Calculated properties

bare TiN(100) surface, reaction Mo(CO)6 → Mo(CO)5* + CO* at a full inhibitor layer of butanethiol (bound by BuSH → C4H9S* + ½ H2; 5.6 per nm²), less one molecule per cell,, 1.78 nm² cell by optB88-vdW//r2SCAN+rVV10 (remark: not checked against measurements; other bonds change too; the reference layer relaxed to a lower form) → ΔE_rxn (separated reactants → adsorbed products) 0.96 eV
clean (110) facet of W, (tert-butylimido)tris(dimethylamido)tantalum adsorbed on a full inhibitor layer of aniline (bound by aniline → C6H6N* + ½ H2; 2.7 per nm²), less one molecule per cell,, 1.48 nm² cell by rev-vdW-DF2//r2SCAN+rVV10 (remark: not checked against measurements; its electronic state is in doubt) → adsorption energy for molecular (undissociated) adsorption, negative if favorable -1.01 eV
amorphous HfO2 with 6.7 OH per nm², (cyclopentadienyl)tris(dimethylamido)hafnium adsorbed on a full inhibitor layer of 1,2,4-triazole (bound by triazole + OH* → C2H2N3* + H2O; 4.2 per nm²), less one molecule per cell,, 1.19 nm² cell by HSE06-D3(BJ)//r2SCAN+rVV10 (remark: not checked against measurements; one patch of a glass that a learned potential made) → adsorption energy for molecular (undissociated) adsorption, negative if favorable -1.13 eV
methylated amorphous SiO2 (a model of SiOCH), with 2.8 Si-CH3 and 1.4 OH per nm², reaction C10H23Si* + H2 → C10H24Si + H* at a full inhibitor layer of (dimethylamino)dimethyl(octyl)silane (bound by SiMe2(nOct)(NMe2) + H* → SiC10H23* + C2H7N; 0.7 per nm²), 1.45 nm² cell by ωB97M-V//r2SCAN+rVV10 (remark: r2SCAN+rVV10 missed its lab check on layers' densities and losses; one patch of a glass that a learned potential made; the slab may have a lower form) → ΔE_rxn (separated reactants → adsorbed products) 0.88 eV, ΔE_rxn (separated reactants → separated products) 1.82 eV, by-product desorption energy 0.95 eV